{"formula": "AlPtTa", "sg": "Cmcm", "xc": "r2SCAN meta-GGA", "calculated band gap [eV]": 0.0}
{"formula": "Na4GaVN4", "sg": "I222", "xc": "HSE06 hybrid DFT", "calculated band gap [eV]": 2.9}
{"formula": "TaAg3Se4", "sg": "I-42m", "xc": "HSE06 hybrid DFT", "calculated band gap [eV]": 1.6}
{"formula": "Cs3OPF6", "sg": "P4/mbm", "xc": "HSE06 hybrid DFT", "calculated band gap [eV]": 2.1}
{"formula": "NdTlP2S7", "sg": "P2_1/c", "xc": "HSE06 hybrid DFT", "remark": "4f levels left out", "calculated band gap [eV]": 3.4}
{"formula": "MoTeS", "sg": "Pnnm", "xc": "r2SCAN+rVV10", "calculated band gap [eV]": 0.7}
{"formula": "Cd4MgO5", "sg": "I4/mmm", "case": "start: HSE06", "xc": "GW (G0W0@HSE06)", "calculated band gap [eV]": 1.7}
{"formula": "SnCd2O4", "sg": "P4_122", "xc": "HSE06 hybrid DFT", "calculated band gap [eV]": 2.1}